InTlF3(010) surface [C2/m], 8.7 Å thin film by hybrid DFT (HSE06) (remark: doubtful: it includes the strain energy of another functional's geometry) -> specific surface energy 0.21 J/m^2
MgH2OCl2(001) surface [Pnma], 16.9 Å thin film by hybrid DFT (HSE06) -> specific surface energy 0.95 J/m^2
PdTiSi(110) surface [Pnma], 8.0 Å thin film by DFT (r2SCAN) -> specific surface energy 2.22 J/m^2
CrThS3(100) surface [Pnma], 3.5 Å thin film by SevenNet-0 (machine-learned potential) (remark: not the ground state) -> specific surface energy 0.50 J/m^2
Zn2BeS3(010) surface [Imm2], 21.9 Å thin film by DFT-PBEsol -> specific surface energy 0.57 J/m^2
ordered Cd0.4Hg0.2Zn0.4Se(11-20) surface [R3m], 8.3 Å thin film by HISS (remark: doubtful: it includes the strain energy of another functional's geometry) -> specific surface energy 0.29 J/m^2
AlPtCa(100) surface [P4/nmm], 8.4 Å thin film by DFT-PBEsol -> specific surface energy 1.11 J/m^2
Cu2Au4Sr3(001) surface [C2/m], 8.4 Å thin film by optB88-vdW (remark: doubtful: it includes the strain energy of another functional's geometry) -> specific surface energy 0.73 J/m^2
TlCaSbCl6(11-20) surface [P312], 3.5 Å thin film by SevenNet-l3i5 (machine-learned potential) -> specific surface energy 0.16 J/m^2
Al3Ga4Ag(010) surface [C2/m], 4.3 Å thin film by r2SCAN+SOC (remark: doubtful: it includes the strain energy of another functional's geometry) -> specific surface energy 0.75 J/m^2
Al5GaCo6(010) surface [Cmmm], 6.0 Å thin film by MACE-MPA-0 (machine-learned potential) -> specific surface energy 2.08 J/m^2
AgTi2(100) surface [I4/mmm], 5.8 Å thin film by EAM (force field) -> specific surface energy 1.37 J/m^2
Ni4PdPt3(110) surface [P4mm], 3.8 Å thin film by MACE-MPA-0 (machine-learned potential) -> specific surface energy 1.87 J/m^2
SrPdF6 [R-3m], (11-20) surface, 14.5 Å film by optB88-vdW (remark: doubtful: it includes the strain energy of another functional's geometry) -> specific surface energy 0.39 J/m^2
V8Mo4Cr [C2/m], (001) surface, 9.1 Å film by DFT-PBEsol -> specific surface energy 3.34 J/m^2
cesium uranate(100) surface [I4/mmm], 6.6 Å thin film by MACE-MPA-0 (machine-learned potential) -> specific surface energy 0.50 J/m^2
Cr2W3V3(010) surface [Immm], 4.3 Å thin film by PET-OMat-S (machine-learned potential) -> specific surface energy 2.88 J/m^2
Au5Sc(10-10) surface [P-62m], 4.3 Å thin film by SG4 (remark: doubtful: it includes the strain energy of another functional's geometry) -> specific surface energy 1.35 J/m^2
Sc6PAs5(010) surface [C2/m], 11.4 Å thin film by r2SCAN+D3(BJ) -> specific surface energy 1.70 J/m^2
MgLaZnIn2 [I-4m2], (100) surface, 6.7 Å film by DFT (r2SCAN) -> specific surface energy 1.01 J/m^2
YMnSiN [P4/nmm], (100) surface, 7.2 Å film by DFT (r2SCAN) (remark: doubtful: it includes the strain energy of another functional's geometry) -> specific surface energy 1.74 J/m^2
CuAgCs2Br6(100) surface [I4/mmm], 14.8 Å thin film by DFT-PBEsol -> specific surface energy 0.16 J/m^2
Zn5Sc4Ca(110) surface [P4/mmm], 9.5 Å thin film by BEEF-vdW (remark: doubtful: it includes the strain energy of another functional's geometry) -> specific surface energy 1.13 J/m^2
ZnAcPO(100) surface [P4/nmm], 14.3 Å thin film by DFT-PBEsol -> specific surface energy 0.93 J/m^2
rhombohedral trinickel diselenide(0001) surface [R32], 9.5 Å thin film by DFT-PBEsol -> specific surface energy 1.42 J/m^2
ordered ScAs0.5Sb0.5(11-20) surface [R-3m], 3.9 Å thin film by hybrid DFT (HSE06) (remark: doubtful: it includes the strain energy of another functional's geometry) -> specific surface energy 0.99 J/m^2
MgTiN2 [R-3m], (11-20) surface, 10.5 Å film by hybrid DFT (HSE06) -> specific surface energy 2.60 J/m^2
Al2Ga2Ca(100) surface [P4/nmm], 8.6 Å thin film by hybrid DFT (HSE06) (remark: doubtful: it includes the strain energy of another functional's geometry) -> specific surface energy 0.80 J/m^2
Ti2Hf3C2N3(010) surface [Imm2], 8.9 Å thin film by DFT (LDA) (remark: doubtful: it includes the strain energy of another functional's geometry) -> specific surface energy 1.97 J/m^2
GaZn2LaGe(010) surface [Imm2], 4.3 Å thin film by DFT-PBEsol -> specific surface energy 1.11 J/m^2
YMgGe(001) surface [I4/mmm], 7.6 Å thin film by PET-OMAD-S (machine-learned potential) -> specific surface energy 0.85 J/m^2
Cd3S2Se(010) surface [Cc], 7.3 Å thin film by BLYP+D3 (remark: doubtful: it includes the strain energy of another functional's geometry) -> specific surface energy 0.57 J/m^2